Calculated properties

- rhombohedral K3TaSeTe3 (R3m, rhombohedral), antimony at the tellurium position, 1 out of 12: LDA (remark: doubtful: it includes the strain energy of another functional's geometry) substitution energy 2.11 eV
- β-MoGe2, tantalum at the molybdenum position, 1 out of 9: r²SCAN lattice constant a 3.325 Å, lattice constant c 8.225 Å, mean distance from the doped site to its 10 nearest neighbours 2.733 Å, change in volume per atom 0.796 %
- (110)-oriented orthorhombic PdIrTe3 surface (Cmc2_1, orthorhombic), thickness t = 8.0 Å: BEEF-vdW surface energy 0.64 J/m2
- tetragonal Rb2TeBr4I2 (I4/m, tetragonal): PBEsol computed widest gap near the Fermi level 1.659 eV, computed gap between filled and empty levels 1.659 eV